H interstitial near the SiO2/4H-SiC(11-20) interface, site in a-SiO2 at 2.2 Å from interface no. 1, coordinated by 1 O in the +1 state and by 1 O in the -1 state
functional: HISS
remark: one site in one model; a metastable level in HSE06; the defect moves or rebonds away from this site; the H stays a proton, with its electrons on the stack's own atoms; its depth differs with its charge; the same calculation in HSE06 missed its lab check
defect level (0/-1) above EV of 4H-SiC: 2.43 eV